{"formula": "KTl2ZnF5", "sg": "Immm", "xc": "DFT-r2SCAN", "electron band mass [m_0]": 0.78}
{"formula": "Be", "sg": "P63/mmc", "expt.": "bulk modulus = 114.4 GPa (hcp, 298 K, self-consistent average of single-crystal elastic constants)", "xc": "DFT-r2SCAN", "incompressibility [GPa]": 125}
{"formula": "Co₄Pt", "sg": "I4/m", "xc": "DFT-r2SCAN", "logarithmic volume derivative of the magnetic moment": 0.46, "bulk modulus [GPa]": 206}
{"formula": "SrFe(PO4)2", "sg": "P-1", "xc": "r2SCAN+U", "density of states effective mass for electrons [m_0]": 8.4, "electron effective density of states (Nc) at 300 K [cm⁻³]": 6.1e+20, "ΔE to next CB (same spin) [eV]": 0.11, "hole effective mass [m_0]": 18, "density of states effective mass of holes [m_0]": 9.3, "effective density of states for holes at T = 300 K [cm⁻³]": 7.1e+20}